Calculated properties

* Li3MgHf8Zr4N16 in #123: DFT (r2SCAN) reflectivity difference ΔR between polarisations at λ = 633 nm 32 points, mean interband contribution to Im ε between 800 and 2500 nm 8.3, average C_abs/V of a small sphere in water (λ = 700–1350 nm) 22.0 μm² per μm³, average C_abs/V of a small sphere in water (λ = 400–700 nm) 17.2 μm² per μm³
* lanthanum niobium oxide (LaNb3O8) in #51, wavelength: 633, thickness: 10: DFT (r2SCAN) reflectivity difference ΔR between polarisations at λ = 633 nm 29 points, average C_abs/V of a small sphere in water (λ = 400–700 nm) 7.7 μm² per μm³, average C_abs/V of a small sphere in water (λ = 700–1350 nm) 24.8 μm² per μm³, mean interband contribution to Im ε between 800 and 2500 nm 11.1
* magnesium hafnium sulfide (MgHf3S6) in #12: r2SCAN+rVV10 reflectivity difference ΔR between polarisations at λ = 633 nm 14 points, mean interband contribution to Im ε between 800 and 2500 nm 0.3, average C_abs/V of a small sphere in water (λ = 700–1350 nm) 20.3 μm² per μm³, average C_abs/V of a small sphere in water (λ = 400–700 nm) 3.5 μm² per μm³
* rubidium tungsten oxide (Rb12WO6) in #148: DFT (r2SCAN) reflectivity difference ΔR between polarisations at λ = 633 nm 3 points, mean interband contribution to Im ε between 800 and 2500 nm 4.9, average C_abs/V of a small sphere in water (λ = 700–1350 nm) 43.3 μm² per μm³, average C_abs/V of a small sphere in water (λ = 400–700 nm) 9.0 μm² per μm³
* Al3Se4 in R-3m: r2SCAN+rVV10 reflectivity difference ΔR between polarisations at λ = 633 nm 3 points
* barium bismuth oxide (Ba3Bi4O12) in #229, wavelength: 633, thickness: 10: DFT-PBEsol reflectivity difference ΔR between polarisations at λ = 633 nm 0 points, average C_abs/V of a small sphere in water (λ = 400–700 nm) 11.3 μm² per μm³, average C_abs/V of a small sphere in water (λ = 700–1350 nm) 25.2 μm² per μm³, mean interband contribution to Im ε between 800 and 2500 nm 4.4
* titanium tantalum oxide (Ti3TaO8) in #115: DFT (r2SCAN) reflectivity difference ΔR between polarisations at λ = 633 nm 9 points, mean interband contribution to Im ε between 800 and 2500 nm 3.6, average C_abs/V of a small sphere in water (λ = 700–1350 nm) 13.3 μm² per μm³, average C_abs/V of a small sphere in water (λ = 400–700 nm) 1.5 μm² per μm³
* Sc11ZrO16 in I4/mmm: DFT (r2SCAN) reflectivity difference ΔR between polarisations at λ = 633 nm 2 points, mean interband contribution to Im ε between 800 and 2500 nm 19.2, average C_abs/V of a small sphere in water (λ = 700–1350 nm) 26.2 μm² per μm³, average C_abs/V of a small sphere in water (λ = 400–700 nm) 33.5 μm² per μm³
* rubidium copper selenide (Rb3Cu5Se5) in #129: r2SCAN+rVV10 reflectivity difference ΔR between polarisations at λ = 633 nm 3 points
* SrY5P2S4 in #164: DFT (r2SCAN) reflectivity difference ΔR between polarisations at λ = 633 nm 14 points, mean interband contribution to Im ε between 800 and 2500 nm 9.7, average C_abs/V of a small sphere in water (λ = 700–1350 nm) 33.8 μm² per μm³, average C_abs/V of a small sphere in water (λ = 400–700 nm) 11.3 μm² per μm³
* Li4MgZr15N20 in Pm: DFT (r2SCAN) reflectivity difference ΔR between polarisations at λ = 633 nm 12 points, mean interband contribution to Im ε between 800 and 2500 nm 8.9, average C_abs/V of a small sphere in water (λ = 700–1350 nm) 23.5 μm² per μm³, average C_abs/V of a small sphere in water (λ = 400–700 nm) 11.8 μm² per μm³
* calcium neodymium oxide (Ca3NdO4) in #221: DFT (r2SCAN) reflectivity difference ΔR between polarisations at λ = 633 nm 0 points, mean interband contribution to Im ε between 800 and 2500 nm 0.9, average C_abs/V of a small sphere in water (λ = 700–1350 nm) 46.6 μm² per μm³, average C_abs/V of a small sphere in water (λ = 400–700 nm) 14.3 μm² per μm³
* In2O2F in #73: r2SCAN+rVV10 reflectivity difference ΔR between polarisations at λ = 633 nm 8 points, mean interband contribution to Im ε between 800 and 2500 nm 9.3, average C_abs/V of a small sphere in water (λ = 700–1350 nm) 45.9 μm² per μm³, average C_abs/V of a small sphere in water (λ = 400–700 nm) 17.0 μm² per μm³
* NaMgPdAgSb2 in #160: r2SCAN+rVV10 reflectivity difference ΔR between polarisations at λ = 633 nm 3 points, red-green coordinate a* minus yellow-blue coordinate b* 39
* ZrTe2S in P21/m: r2SCAN+D4 reflectivity difference ΔR between polarisations at λ = 633 nm 20 points
* potassium strontium bismuth oxide (KSrBi2O6) in #121: DFT (r2SCAN) reflectivity difference ΔR between polarisations at λ = 633 nm 3 points, red-green coordinate a* minus yellow-blue coordinate b* -1.0